Simulation summary

With PBEsol, we obtain for rhombohedral Co2RhAl4 in R-3m, rhombohedral a bulk modulus of 161 GPa. Calculations on Mg3Hg3S4Se2 in P3m1 with PET-OMAD-S (machine-learned potential) yield a bulk modulus of 53 GPa. With PET-MAD-S 1.6 (machine-learned potential), we obtain for rhombohedral RbIF6 in R-3m, rhombohedral a bulk modulus of 18 GPa. Calculations on monoclinic Sr2RuCoO6 in C2/m, monoclinic with SevenNet-0 (machine-learned potential) yield a bulk modulus of 109 GPa. With SevenNet-0 (machine-learned potential), we obtain for rhombohedral Mn3NiSi4 in R3, rhombohedral a bulk modulus of 173 GPa. With MACE-MPA-0 (machine-learned potential), we obtain for trigonal Ti9Hg3CN2 in P-3m1, trigonal a bulk modulus of 122 GPa. Calculations on trigonal YInPbCl6 in P312, trigonal with SevenNet-0 (machine-learned potential) yield a bulk modulus of 17 GPa. With LDA, we obtain for hexagonal Ba2PtIrSb2 in P-6m2, hexagonal a bulk modulus of 76 GPa. Calculations on triclinic Na2MgZrSeS3 in P1, triclinic with PET-OMAD-S (machine-learned potential) yield a bulk modulus of 49 GPa. With PBEsol, we obtain for monoclinic HgCd2SSe2 in Cm, monoclinic a bulk modulus of 55 GPa. With PET-OMat-S (machine-learned potential), we obtain for tetragonal BaLa2CdS5 in I4/mcm, tetragonal a bulk modulus of 52 GPa. Calculations on cubic NbZrAl4 in F-43m, cubic with PET-OMAD-S (machine-learned potential) yield a bulk modulus of 117 GPa. Calculations on trigonal CoCu in P-3m1, trigonal with EAM (force field) yield a bulk modulus of 145 GPa. Calculations on rhombohedral KVS2 in R3m, rhombohedral with PET-OMat-S (machine-learned potential) yield a bulk modulus of 56 GPa. Calculations on tetragonal ScPt5As in P4/mmm, tetragonal with PBEsol yield a bulk modulus of 217 GPa. With MACE-MPA-0 (machine-learned potential), we obtain for rhombohedral Co2In2Cu in R3m, rhombohedral a bulk modulus of 95 GPa. With PET-OMAD-S+D3(BJ) (machine-learned potential), we obtain for tetragonal In4GeP2Te in I-42m, tetragonal a bulk modulus of 55 GPa. Calculations on rhombohedral BaCaSbBr in R-3m, rhombohedral with r²SCAN yield a bulk modulus of 30 GPa. With PBEsol, we obtain for tetragonal CsFe2P2 in I4/mmm, tetragonal (on the lattice of CsFe2As2) a bulk modulus of 30 GPa. Calculations on monoclinic LiGe2P3 in Cm, monoclinic with PET-OMat-S (machine-learned potential) yield a bulk modulus of 48 GPa. Calculations on orthorhombic ordered Mg0.25Hg0.75S0.25Te0.75 in Amm2, orthorhombic with N12 yield a bulk modulus of 39 GPa. With PET-OMat-S (machine-learned potential), we obtain for rhombohedral CrHgO2 in R-3m, rhombohedral a bulk modulus of 111 GPa. Calculations on tetragonal Ti2RuNiBi2 in I-42d, tetragonal (on the lattice of Zr2RuNiBi2) with r²SCAN yield a bulk modulus of 83 GPa. With PET-OMAD-S (machine-learned potential), we obtain for rhombohedral ordered AlAs0.4Sb0.6 in R-3m, rhombohedral a bulk modulus of 67 GPa. Calculations on tetragonal Nb2WGe2 in P4/mbm, tetragonal with r²SCAN yield a bulk modulus of 206 GPa. Calculations on LuGa2 in P6/mmm with HSE06 yield a bulk modulus of 83 GPa. Calculations on hexagonal Mg3Zn4Si2 in P-62m, hexagonal with HSE06 yield a bulk modulus of 68 GPa. With PET-OMat-S (machine-learned potential), we obtain for tetragonal ScFeC2 in P4/nmm, tetragonal a bulk modulus of 192 GPa. With MEAM (force field), we obtain for tetragonal MnCo4Ni4 in I4/mmm, tetragonal a bulk modulus of 195 GPa. Calculations on tetragonal LiHg2TlS4 in I-42m, tetragonal with PBEsol+D3(BJ) yield a bulk modulus of 50 GPa. With SevenNet-0 (machine-learned potential), we obtain for cubic Sc2Pd6B in Fm-3m, cubic a bulk modulus of 151 GPa. Calculations on Cs2ZnI4 in P21/m with PET-MAD-S 1.6+D3(BJ) (machine-learned potential) yield a bulk modulus of 10 GPa.